Calculated properties

1. gaseous TeOBr, name: bromooxotellurium: binary-encounter-Bethe (BEB) theory on G0W0 levels//ωB97X-D3(BJ) (remark: not checked against measurements) total cross section for ionization by electron impact at 10 eV 0.0908 Å², total cross section for ionization by electron impact at 12 eV 0.582 Å², total cross section for ionization by electron impact at 15 eV 2.20 Å², total cross section for ionization by electron impact at 20 eV 4.70 Å², total cross section for ionization by electron impact at 30 eV 7.87 Å², total cross section for ionization by electron impact at 50 eV 10.2 Å²
2. gaseous Pt(CO)2(SMe2), name: dicarbonyl(dimethyl sulfide)platinum: binary-encounter-Bethe (BEB) theory on G0W0 levels//ωB97X-D3(BJ) (remark: not checked against measurements) total cross section for ionization by electron impact at 10 eV 0.875 Å², total cross section for ionization by electron impact at 12 eV 2.31 Å², total cross section for ionization by electron impact at 15 eV 4.54 Å², total cross section for ionization by electron impact at 20 eV 9.49 Å², total cross section for ionization by electron impact at 30 eV 16.7 Å², total cross section for ionization by electron impact at 50 eV 22.6 Å²